First-principles data

Within HSE06, ScCuSe$_2$ in #166 is found to have a bulk modulus of 55 GPa.
Nb$_4$Ru$_2$CoCu in #38 was studied in r2SCAN, where its heat of formation equals -0.1 eV per atom.
ZnAl$_4$As$_4$S in #160 was studied in PBEsol, where its CBM effective mass equals 0.16 m_0.
Within SevenNet-0 (machine-learned potential), CaPdNi in #74 is found to have a bulk modulus of 89 GPa.